At the PBEsol level, the orthorhombic ordered PdSn0.5Ge0.5(100) surface (Pmn21, orthorhombic) (3.6 Å thick film) (remark: doubtful: it includes the strain energy of another functional's geometry) shows an E_surf of 1.10 J/m².
According to RPBE, the rhombohedral ordered Sn0.25Ge0.75(11-20) surface (R3m, rhombohedral) (H-terminated 6.4 Å slab) has a theoretical lowest direct bandgap of 1.215 eV.
At the r2SCAN level, the neutral Cd vacancy in rhombohedral cadmium hafnate (R3c, rhombohedral) (supercell of 70 atoms) (remark: doubtful: the moment doesn't fit the electron count, so bands are partly filled on this k-mesh) shows a theoretical largest gap near EF of 3.227 eV and a theoretical energy gap between occupied and unoccupied states of 0.000 eV.
Experimentally, Sn3N4 (γ, spinel, Fd-3m) has a band gap of 1.55 eV. At the HSEsol level, beta-tin nitride shows a theoretical bandgap energy of 1.30 eV.
At the PET-OMAD-S (machine-learned potential) level, hexagonal MoSiC2 (P63mc, hexagonal) shows a lowest zone-center optical phonon frequency (negative if imaginary) of 64.76 cm^-1.
At the PET-MAD-S 1.6+D3(BJ) (machine-learned potential) level, a nanosheet of 3R-tungsten disulfide (R3m, rhombohedral) (3-layer slab) shows an energy of cleavage of 0.54 J/m².
According to PBEsol, the monoclinic ordered TiGe0.5Si1.5(100) surface (C2, monoclinic) (8.4 Å thick film) has an E_surf of 1.94 J/m².
According to LDA, the (11-20) surface of GaAlP2 (P3m1) (7.6 Å film) has an E_vac − E_CBM of 4.10 eV.
At the PBE level, tetragonal CuKH3 (I4/mcm, tetragonal) shows a theoretical energy gap between occupied and unoccupied states of 0.000 eV.
According to r2SCAN, W substituting for V in Nb4V2C3 (C2/m) (25% W) has a unit-cell parameter a of 15.92 Å, a unit cell dimension b of 3.068 Å, a lattice parameter c of 4.864 Å, a mean distance between the dopant and its 3 nearest neighbours of 2.119 Å and a relative change in mean atomic volume of 0.706 %.
According to rSCAN, the monoclinic CsGeBr2Cl(010) surface (Cm, monoclinic) (12.0 Å thick film) has an E_vac − E_CBM of 3.08 eV.
At the LDA level, a sheet of ScGe2SbSe5 (P3m1) (1 layer) (remark: doubtful) shows an E_vac − E_CBM of 4.43 eV.